RhCl(PF₃)₂* → Rh(PF₃)₂* + Cl* on Rh(111) precovered with 5.1 C₂H₅/nm², in-plane cell area 1.57 nm² / harmonic transition-state theory on RPBE//rev-vdW-DF2 (remark: the barrier may be too high, as the path starts above the reactants' lowest state; no saddle was found on the path; may be too fast, as any rise to the separated fragments isn't counted; the reactant is unbound in this method, so this means little) / log10 of the rate constant of the forward reaction in s⁻¹ at 200 °C: 9.8 / log10 of the rate constant of the forward reaction in s⁻¹ at 300 °C: 10.5 / log10 of the rate constant of the forward reaction in s⁻¹ at 400 °C: 11.0
HCOOH* → HCO* + OH* on CH₂CHCH₂-precovered Mo(321) (2.7 CH₂CHCH₂/nm²), in-plane cell area 1.11 nm² / harmonic transition-state theory on optB88-vdW//rev-vdW-DF2 (remark: the same calculation in rev-vdW-DF2 missed its lab check on clean surfaces' barriers) / log10 of the rate constant of the forward reaction in s⁻¹ at 200 °C: 10.6 / log10 of the rate constant of the forward reaction in s⁻¹ at 300 °C: 11.0 / log10 of the rate constant of the forward reaction in s⁻¹ at 400 °C: 11.3 / log10(k_rev/s⁻¹) at 300 °C, per site at unit coverages: -1.9
reaction Ru(acac)2(CO)₂* → Ru(acac)(CO)₂* + acac* on Ru(0001) precovered with 12.6 Si per nm², 1.59 nm² cell, acac: acetylacetonate / harmonic transition-state theory on r²SCAN+rVV10//rev-vdW-DF2 (remark: the same calculation in rev-vdW-DF2 missed its lab check on clean surfaces' barriers; the surface itself rearranges; an adsorbed state may be short-lived; the layer has a lower arrangement that the search missed; the search may have missed a lower arrangement of the layer; the path may rise further; only an estimate, as no saddle converged; may be too fast, as any rise to the separated fragments isn't counted) / log10 of the rate constant of the forward reaction in s⁻¹ at 200 °C: 4.0 / log10 of the rate constant of the forward reaction in s⁻¹ at 300 °C: 5.4 / log10 of the rate constant of the forward reaction in s⁻¹ at 400 °C: 6.5
the reaction CH3* → CH2* + H* on Ir(100) / harmonic transition-state theory on RPBE//rev-vdW-DF2 / log10 of the rate constant of the forward reaction in s⁻¹ at 200 °C: 12.0 / log10 of the rate constant of the forward reaction in s⁻¹ at 300 °C: 12.2 / log10 of the rate constant of the forward reaction in s⁻¹ at 400 °C: 12.3 / log10(k_rev/s⁻¹) at 300 °C, per site at unit coverages: 8.5